First-principles data

| Compound | Space group | Method | Softest optical mode frequency at q = 0 (negative if unstable) [cm^-1] |
|---|---|---|---|
| La₃Zn₂Sn | P4/mmm, No. 123 | SevenNet-l3i5 (machine-learned potential) | 44.07 |